Within GGA-PBE, LiOsSi2O6 (Fm-3m) is found to have a lowest optical phonon at the zone centre (negative if imaginary) of -303.8 cm⁻¹.
VSiC2 (P63mc, No. 186) was studied in LDA (remark: doubtful: it includes the strain energy of another functional's geometry), where its formation energy equals 0.12 eV/atom.
Nb3Ti3C4 (P3m1, No. 156) (using the Ti3V3C4 cell parameters) was studied in r²SCAN, where its density of states within about 0.2 eV of the Fermi level equals 0.498 states/eV per atom.
Within LAK, Mo2S3Se (P3m1, No. 156) (+3% (0001) biaxial strain, out-of-plane dimension fixed) is found to have an electron effective mass of 0.59 m_e.